crystal & space group & case & observed & functional & remark & calculated band gap [eV] \\
\hline
BiMnSe3 & C2/m & on the lattice of BiMnS3 & - & HSE & - & 0.00 \\
AlInO3 & No. 194 & - & - & GW (G0W0@PBE) & - & 4.08 \\
Si2GeSn & R3m & -1.5% biaxial strain in the (10-10) plane & - & GGA-PBE & - & 0.00 \\
silicon(IV) oxide & No. 181 & biaxially strained by -3.6% in the (11-20) plane & unstrained SiO2 (phase not stated): band gap 9.0 eV (300 K) & GGA-PBE & - & 5.70 \\
BaHfO6SrTi & No. 82 & - & - & GGA-PBEsol & - & 2.56 \\
ordered Cd0.75Hg0.25Te & No. 6 & +3% axial strain along [010] at fixed cross-section & Cd0.75Hg0.25Te (alloy, F-43m): optical gap 1.03 eV (film, electrodeposited, annealed at 300 C, optical absorption) & optB88-vdW & doubtful: the gap is so narrow that the bands may be crossed or inverted & 0.04 \\
ordered W0.5Mo0.5S2 & - & free-standing 2D crystal, under an in-plane biaxial strain of -0.75% & - & GGA-PBEsol & - & 1.82 \\
zirconium(IV) selenide & No. 14 & - & ZrSe2 (1T, P-3m1): band gap 1.1 eV & GFN1-xTB (tight binding) & - & 0.57 \\
SnSi2Ge3 & Imm2 & - & - & r²SCAN+SOC & - & 0.42 \\
Al2B6Mn & No. 12 & - & - & PW91 & - & 0.00 \\
ordered Si0.5Ge2.5N4 & No. 6 & biaxially strained by +0.8% in the (001) plane & - & GGA-PBE & - & 2.06 \\
AlAs3GaIn & No. 156 & - & - & GW (G0W0@PBE) & - & 0.63 \\
IrNi2PtSi4 & No. 6 & +1% axial strain along [001] at fixed cross-section & - & GGA-PBEsol & - & 0.00 \\
MgO4Sc2 & No. 160 & at 2.5 gigapascals & - & GGA-PBEsol & - & 2.85 \\
Rb2Pd3Te4 & Fddd & - & - & GGA-PBE & - & 0.43 \\
AsClO4Y4 & No. 10 & +1% [010] uniaxial strain & - & PBE0@PBE & - & 2.59 \\
ordered Sc0.5In0.5N & No. 166 & +1.5% [0001] uniaxial strain & - & PBEsol0 & - & 3.54 \\
Au6CdSe6Zr & No. 146 & biaxially strained by +1.5% in the (0001) plane & - & HSE & doubtful: the step to a band edge, which was taken from another method's bands, may not hold here & 1.11 \\
AlB6N7 & No. 42 & - & - & PBE+D3(BJ) & - & 3.21 \\
AsFeO3 & No. 160 & - & - & GGA-PBE & - & 0.94 \\
Co2PSbZr2 & No. 160 & at 3 gigapascals & - & GW (G0W0@PBE) & - & 1.34 \\
MgO6Si2Zn & No. 146 & - & - & HSE06@PBE & - & 6.63 \\
hexagonal lanthanum sesquioxide & No. 164 & biaxially strained by -2.4% in the (0001) plane, cell otherwise fixed & unstrained La2O3 (P-3m1): band gap 6.0 eV & HSE & - & 5.31 \\
O5TiW & No. 31 & sheared by +0.75% between the [010] and [100] axes & - & GGA-PBE & - & 1.00 \\